With r2SCAN ΔSCF on r2SCAN+rVV10 geometries, we obtain for a Mo atom (in a molecule with no bond to the surface; bonded to 4 N) of intact adsorbed Mo(NtBu)2(NMe2)2 on silanol-terminated SiO2 (α-cristobalite, (101) face) with 4.9 single ≡Si–OH sites per nm² (coverage = 0.61/nm2) (remark: its lab check passed, but had no case like this; its calibration, in a metal, may not carry over; less sure for a transition metal in a compound) a core-level Mo 3d5/2 binding energy (from the vacuum level of the adsorbate-free surface, calibrated to one measured line) of 236.04 eV.
With r2SCAN ΔSCF on r2SCAN+rVV10 geometries, we obtain for a Mo atom (in ClMoO2; bonded to 2 O and Cl, and to Ni of the surface) of the adsorbed product of the step MoO2Cl2 → MoO2Cl* + Cl* on bare Ni(111) (coverage 1.20 per nm²) (remark: its lab check passed, but had no case like this; its calibration, in a metal, may not carry over; the product may have lower forms; less sure for a transition metal in a compound) a core-level Mo 3d5/2 binding energy (from the Fermi level, calibrated to one measured line) of 229.51 eV.
Calculations on a surface Mo atom (bonded to 10 Mo, and to N and Mo of the adsorbate; 0.1 Å above the adsorbate-free surface's top heavy atom; one of 2 alike) beside intact adsorbed Mo(NMe2)4 on bare Mo(110) (coverage 0.89 per nm²) with r2SCAN ΔSCF on r2SCAN+rVV10 geometries (remark: its lab check passed, but had no case like this; partly dissociated, with a bond stretched by over 18%) yield a core-level Mo 3d5/2 binding energy (from the Fermi level, calibrated to one measured line) of 227.84 eV, a core-level Mo 3d5/2 binding-energy shift (relative to the substrate's own line) of -0.05 eV, an initial-state part of the Mo 3d5/2 shift (relative to the substrate's own line) of 0.01 eV and a final-state (screening) part of the Mo 3d5/2 shift (relative to the substrate's own line) of -0.06 eV.